diplatinum silicide (Pt2Si) (P31m, #157), Pt-site Sc (ScPt) (4-fold site), site fraction 1/18 / HSE06 (remark: doubtful: it includes the strain energy of another functional's geometry) / energy of substitution 0.5 eV
rock-salt PbSe (Fm-3m) / optB88-vdW / median of the optical transition energies 2.461 eV
(100) PtPd2Ge2 surface (Cmc21, #36), 3.8 Å slab / HSEsol (remark: doubtful: it includes the strain energy of another functional's geometry) / surface energy 1.4 J/m^2
Pb3BeS4 (P-43m, #215) / r2SCAN / electronic density of states near the Fermi level (within about 0.4 eV) 0.110 states/eV per atom
CsZnInCl6 (P312), (11-20) surface, 9.7 Å film / PBEsol / ionization energy 7.4 eV
KHBr2 (P63/mmc, #194), neutral Br-site vacancy (VBr), supercell size: 32 atoms / HSE06 / calculated largest energy gap near the Fermi level 3.289 eV / calculated HOMO-LUMO energy gap ΔEHL 3.289 eV / total spin magnetic moment of the cell 1 Bohr magnetons
Cd3PbSSe3 (Pmm2, #25), neutral Se-site vacancy (VSe) (next to 3 Cd and 1 Pb), relative to the pure elements, supercell of 32 atoms / r2SCAN / formation enthalpy 2.4 eV
Zn3Pd (C2/m, #12), neutral Pd-site vacancy (VPd), 32-atom host supercell, Pd-rich regime / PBEsol / formation enthalpy 1.8 eV
AlHf2B6 (P6/mmm, #191) / r2SCAN / mean atomic volume 9 Å^3/atom
Ni3AuSb8 (R-3), (0001) surface, 10.9 Å film / PBEsol / electron work function 4.4 eV
La2Pd3AgP4 (P-4m2), neutral Pd-on-Ag antisite, 40-atom cell, from the pure elements / r2SCAN / formation enthalpy -1.0 eV
Bi2CuRb2Cs3 (R-3m, #166) / HSE06 / formation energy per atom -0.4 eV atom⁻¹